According to r2SCAN, RbNaPbO3 [C2/c] has a hole mass (at 12° from the normal to the ab plane) of 2.4 m_e and a hole mass (at 12° from a) of 5.3 m_e.
At the r²SCAN+rVV10 level, K$_{3}$NaTl$_{2}$Cl$_{6}$ [C2/m] shows a hole mass (at 8° from a) of 3.2 m_e, a hole mass (along b) of 5.5 m_e and a hole mass (at 8° from the normal to the ab plane) of 12 m_e.
According to r2SCAN, Rb3NaCr2O8 [P-3m1] has a hole mass (in the ab plane) of 8.9 m_e and a hole mass (along c) of 6.3 m_e.
At the r²SCAN+rVV10 level, TlIrH$_{2}$Cl$_{8}$ [P$\bar{1}$] shows a hole mass (at 5° from the normal to the ac plane) of 1.9 m_e and a hole mass (at 5° from a) of 3.3 m_e.
According to r²SCAN+rVV10, PbGd2Br2 [P-3m1] has a hole mass (in the ab plane) of 0.63 m_e and a hole mass (along c) of 16 m_e.
According to r2SCAN, Rb2CePd3F12 [R-3m] has a hole mass (in the ab plane) of 3.0 m_e.
At the r2SCAN level, wolframite InNbO$_{4}$ shows a hole mass (at 13° from the normal to the ab plane) of 2.1 m_e, a hole mass (at 13° from a) of 2.9 m_e and a hole mass (along b) of 3.1 m_e.
At the r2SCAN level, Ca$_{2}$BiIrO$_{8}$ [Cmmm] shows a hole mass (along a) of 1.6 m_e, a hole mass (along c) of 2.0 m_e and a hole mass (along b) of 10 m_e.
According to r²SCAN+rVV10, SnGeTe2 [Pnma] has a hole mass (along c) of 0.41 m_e, a hole mass (along a) of 0.64 m_e and a hole mass (along b) of 0.93 m_e.
According to r²SCAN+rVV10, Cs$_{3}$RbOCl$_{2}$ [Immm] has a hole mass (along b) of 0.33 m_e and a hole mass (along a) of 17 m_e.
At the r2SCAN level, AgPO$_{3}$ [P2$_{1}$/c] shows a hole mass (along b) of 4.6 m_e and a hole mass (at 29° from the normal to the bc plane) of 12 m_e.
At the r²SCAN+rVV10 level, Na$_{2}$HfBr$_{6}$ [P$\bar{3}$1m] shows a hole mass (in the ab plane) of 4.5 m_e and a hole mass (along c) of 0.51 m_e.
At the r²SCAN+rVV10 level, C$_{16}$H$_{17}$CuNO$_{4}$S [P$\bar{1}$] shows a hole mass (at 22° from [111]) of 3.3 m_e, a hole mass (at 18° from [1−10]) of 12 m_e and a hole mass (at 9° from [10−1]) of 24 m_e.
According to r²SCAN+rVV10, TaH$_{6}$C$_{2}$O$_{2}$Br$_{3}$ [P$\bar{1}$] has a hole mass (at 4° from c) of 4.7 m_e, a hole mass (at 6° from a) of 10 m_e and a hole mass (at 3° from the normal to the ac plane) of 48 m_e.
According to r²SCAN+rVV10, CsH$_{2}$Br$_{3}$ [C2/c] has a hole mass (at 8° from the normal to the ab plane) of 1.8 m_e, a hole mass (at 8° from a) of 3.9 m_e and a hole mass (along b) of 5.5 m_e.
At the r²SCAN+rVV10 level, CsNaMg$_{2}$P$_{2}$ [P4mm] shows a hole mass (in the ab plane) of 0.65 m_e and a hole mass (along c) of 5.6 m_e.
According to r²SCAN+U+rVV10, RbTlCoBr$_{4}$ [P2$_{1}$/m] has a hole mass (along b) of 5.7 m_e, a hole mass (at 8° from a) of 7.8 m_e and a hole mass (at 8° from the normal to the ab plane) of 12 m_e.
According to r2SCAN, Ag2V3PoS6 [P-62m] has a hole mass (in the ab plane) of 0.84 m_e and a hole mass (along c) of 2.1 m_e.
At the r²SCAN+rVV10 level, Y$_{3}$ScTe$_{6}$ [R$\bar{3}$] shows a hole mass (in the ab plane) of 0.66 m_e and a hole mass (along c) of 0.70 m_e.
According to r²SCAN+rVV10, C$_{12}$H$_{14}$MgN$_{4}$O$_{10}$ [P$\bar{1}$] has a hole mass (at 18° from b) of 8.3 m_e, a hole mass (at 17° from a) of 15 m_e and a hole mass (at 11° from the normal to the ab plane) of 40 m_e.
At the r²SCAN+U level, Ag$_{2}$ZnMnO$_{4}$ [P2/m] shows a hole mass (along b) of 0.55 m_e, a hole mass (at 7° from c) of 1.5 m_e and a hole mass (at 7° from the normal to the bc plane) of 11 m_e.
According to r²SCAN+rVV10, C$_{19}$H$_{13}$N$_{5}$O$_{2}$ [Cc] has a hole mass (at 15° from the normal to the bc plane) of 7.8 m_e, a hole mass (at 15° from c) of 10 m_e and a hole mass (along b) of 23 m_e.
According to r²SCAN+rVV10, C$_{8}$H$_{14}$O$_{4}$ [P1] has a hole mass (at 11° from [111]) of 3.2 m_e, a hole mass (at 4° from [01−1]) of 12 m_e and a hole mass (at 17° from a) of 22 m_e.
At the r²SCAN+rVV10 level, Sr$_{3}$CdBr$_{8}$ [C222] shows a hole mass (along a) of 1.9 m_e and a hole mass (along c) of 2.8 m_e.